{"formula": "regular C-C bond with added H and OH near the interface of SiO2 on the polar faces of 4H-SiC (model 4)", "case": "1.1 Å into the 4H-SiC from interface 1, the Si face, (0001), of 4H-SiC against SiO2", "xc": "HISS", "remark": "one site in one model; a lower structure may be missing; the defect moves or rebonds away from this site; its depth differs with its charge; not checked against measurements", "binding energy (positive if bound) relative to a free H atom and a free OH radical (charge -2 before and after) [eV]": 6.27, "binding energy (positive if bound) relative to a free H atom and a free OH radical (Fermi level at the CBM of 4H-SiC) [eV]": 4.75}